## the gas-phase reaction Al(CH3CH(CH2)CH3)F2 → AlHF2 + CH3C(CH2)CH3
r2SCAN+rVV10//PBE0-D3(BJ) results
remark: not checked against measurements
298 K enthalpy of reaction: 115.7 kJ mol⁻¹